Relaxed structures from a DFT study of one impact of a neutral 5 eV F atom on a rearranged form of amorphous SiO2 with F; incident along the normal, on a line that passes 0.56 Å from F 1.4 Å below the top and 0.92 Å from Si 2.3 Å below the top

They can include metastable forms, forms that only their symmetry keeps from distorting, and reference structures, such as a clean host or a free molecule. Many lattices were held, and may come from another functional. Learned potentials proposed many of the starting structures, and made any amorphous part.

A slab after an impact (13 F, 12 H, 108 O and 58 Si atoms, net moment 1 μB), relaxed in r2SCAN with the first 38 atoms held:
191
Lattice="11.8639 12.0409 0 -12.2324 12.0409 0 0 0 24.7" pbc="T T F"
H -5.553 8.504 2
H 6.495 8.504 2
H 1.397 2.37 2.221
H -0.609 11.547 2.235
H 1.212 14.411 2.221
H -6.341 16.294 2.189
H 5.707 16.294 2.189
H -0.793 23.588 2.235
O 0.269 11.59 2.618
O 0.085 23.631 2.618
O 0.771 2.226 2.933
O 0.587 14.267 2.933
O -4.071 15.686 3.092
O 7.977 15.686 3.092
H -1.415 4.226 3.212
H -1.599 16.267 3.212
Si -5.477 8.685 3.449
Si 6.571 8.685 3.449
Si -5.627 15.999 3.436
Si 6.421 15.999 3.436
O -4.856 10.182 3.744
O 7.192 10.182 3.744
Si -11.461 12.805 3.654
Si 0.587 12.805 3.654
H 2.94 4.14 3.884
H 2.756 16.181 3.884
Si -2.604 3.98 4.027
Si -2.789 16.021 4.027
O -4.499 7.546 4.092
O -6.972 8.57 4.086
O 5.076 8.57 4.086
O -6.291 14.709 4.147
O 5.757 14.709 4.147
O -4.683 19.587 4.092
O -9.996 12.446 4.21
O 2.052 12.446 4.21
O -5.744 17.223 4.481
O 6.304 17.223 4.481
O 8.854 12.187 4.49
O -3.184 12.197 4.575
O -0.4 0.833 4.76
O -2.951 5.394 4.788
O -0.572 12.87 4.771
O -3.136 17.434 4.784
O -2.352 2.666 4.926
O -2.49 14.726 4.94
Si -4.369 6.179 4.977
Si -4.132 10.934 5.004
Si 7.911 10.952 4.982
Si -4.551 18.22 4.964
O -8.118 10.751 5.105
O 3.943 10.757 5.088
Si -2.074 13.195 5.248
Si 9.945 13.175 5.205
Si 2.844 4.301 5.317
Si 2.598 16.374 5.293
Si -7.704 9.221 5.405
Si 4.338 9.225 5.396
Si -8.99 12.079 5.443
Si 3.087 12.095 5.423
O 2.605 5.867 5.607
Si -7.018 14.595 5.607
Si 5.017 14.648 5.611
O 2.412 17.945 5.569
O -7.896 13.25 5.653
O 4.183 13.265 5.67
O 2.961 8.438 5.78
O -3.153 9.907 5.809
O 8.892 9.929 5.787
O 2.784 20.494 5.82
O 1.335 15.581 5.941
O -7.972 15.858 5.921
O 3.987 15.85 5.925
O 1.666 3.439 6.027
O 6.75 11.47 6.02
O -5.284 11.45 6.052
O -4.738 18.476 6.535
O -4.552 6.411 6.555
Si 2.832 7.066 6.64
Si 2.653 19.103 6.649
O -6.661 9.018 6.674
O 5.36 9.032 6.687
O -9.835 11.888 6.821
O 2.232 11.878 6.785
O 9.924 13.018 6.822
O -5.942 14.654 6.803
O 6.104 14.866 6.79
O -2.007 13.11 6.877
O -0.581 3.171 7.259
Si -2.922 9.678 7.401
Si 9.122 9.749 7.383
O -0.826 15.455 7.428
O 4.065 18.837 7.435
Si 1.007 3.281 7.499
O 4.225 6.83 7.457
O -3.444 15.222 7.55
Si 0.791 15.413 7.462
O 8.639 15.201 7.57
O 1.582 7.15 7.681
O -2.928 8.103 7.696
Si -5.197 11.498 7.682
Si 6.8 11.534 7.651
O 1.412 19.185 7.694
O -3.112 20.215 7.704
Si -1.85 2.318 7.769
Si -2.035 14.458 7.809
O -1.513 10.297 7.892
Si -4.838 14.502 7.943
Si 7.191 14.582 7.931
Si -4.238 19.08 7.939
O -1.7 22.403 7.856
Si -4.059 6.983 7.984
Si -6.861 8.018 7.967
Si 5.176 8.041 7.99
O -4.534 12.912 8.101
O 7.374 12.978 8.068
O 1.295 14.014 8.072
O 1.627 1.983 8.235
O -4.177 10.349 8.198
O 7.854 10.413 8.17
Si 1.806 12.493 8.221
Si -10.229 12.443 8.299
O 1.327 4.603 8.405
O -6.632 11.359 8.411
O 5.371 11.355 8.392
O 1.332 16.631 8.387
O -5.441 7.581 8.605
O 6.61 7.591 8.596
Si 1.044 6.135 8.827
O 0.573 11.637 8.832
Si 0.878 18.13 8.814
O -11.495 11.614 8.902
O -3.458 18.034 8.891
O -0.738 18.206 8.904
O -3.362 5.946 9
O -0.581 6.398 9.03
O -7.723 8.722 9.136
O 4.327 8.724 9.183
Si -0.76 10.826 9.226
O 3.101 12.484 9.197
Si -0.972 22.808 9.249
O -1.641 1.833 9.286
O -8.935 12.304 9.267
F -1.515 4.319 9.434
O -1.916 14.077 9.37
O -5.289 15.022 9.415
O 6.772 15.068 9.422
Si -7.457 11.853 9.734
Si 4.541 11.93 9.684
Si -2.103 18.113 9.774
Si -1.978 5.811 9.863
O -0.595 21.459 10.069
O 1.779 6.436 10.229
O -0.281 9.577 10.152
O 10.174 11.504 10.21
O -1.816 11.628 10.155
O 1.569 18.464 10.238
O 5.415 13.059 10.428
O -1.838 7.492 10.452
O -6.643 13.041 10.465
Si 9.69 13.013 10.534
Si -2.364 13.091 10.562
F -2.097 16.765 10.601
Si -7.822 9.074 10.704
Si 4.182 9.162 10.727
Si -5.349 13.984 10.673
Si 6.713 13.999 10.652
O -7.59 10.661 10.824
O 4.268 10.764 10.776
O -3.958 13.154 10.828
O 8.098 13.157 10.786
O -2.146 19.383 10.777
Si -0.87 8.565 11.25
O 2.787 8.626 11.345
Si -1.126 20.534 11.29
O 2.587 20.699 11.258
F -2.248 5.336 11.371
F -6.719 8.316 11.542
Si 1.653 19.413 11.544
Si 1.839 7.342 11.568
F 5.356 8.573 11.593
F -1.441 1.45 11.843
F -1.635 13.501 11.898
O 0.353 7.828 11.982
F -5.549 14.801 11.998
F 6.502 14.789 11.991
O 0.173 19.877 11.991
F -1.744 9.298 12.333
F -1.911 21.373 12.363
F 2.366 6.441 12.742
F 2.295 18.603 12.731
